First-principles data

| formula | case | theory | remark | result |
|---|---|---|---|---|
| OH-terminated amorphous SiO2 (4.1 OH nm⁻²) | reaction O-H* + O-As(NMe2)2* → (O)2As(NMe2)* + HNMe2 (later ligand exchange; following O-H* + As(NMe2)3 → O-As(NMe2)2* + HNMe2; the grafted As is bonded to one O of the surface), 1.45 nm² cell | r2SCAN+rVV10 | one patch of a glass that a learned potential made | change in the cell's outward dipole (after the step, with any gaseous product gone, from the surface before the step) -0.21 e Å |
| hydrogen-terminated germanium (111) with one Ge-H bond per top-layer atom | etch step (*Ge)SiBr3 + HF(g) + H2O(g) → *GeH + H2O(g) + SiBr3F(g) (HF breaking the last Si-Ge back bond, with H2O as the proton's relay), 1.25 nm² cell | r2SCAN+rVV10 | - | change in the cell's outward dipole (after the step, with any gaseous product gone, from the surface before the step) 0.18 e Å |
| dimerized Si(100)-(2×1) with one terminal Si-H bond per dimer atom | etch step (*Si)2SiI2 → the surface without it + SiI2(g) (SiI2 leaving; once the site has reacted with 1 HI), 1.18 nm² cell | r2SCAN+rVV10 | - | change in the cell's outward dipole (after the step, with any gaseous product gone, from the surface before the step) 0.02 e Å |
| amorphous Si3N4 surface with 4.3 F/nm² and 4.3 NH/nm² | etch step (*N)3SiF + Cl(g) → (*N)2SiClF + *N• (Cl• breaking the Si-N back bond, from the Si side), at a site with one Si that starts bonded to F at 1.58, N at 1.73, N at 1.77 and N at 1.80 Å, whose 1.80 Å bond breaks, 1.16 nm² cell | r2SCAN+rVV10 | its edge-sharing tetrahedra may be unusually reactive; one patch of a glass that a learned potential made; one site of one small amorphous model; the surface is metastable, as it has a lower form | change in the cell's outward dipole (with the products adsorbed, from the surface before the step) -0.10 e Å |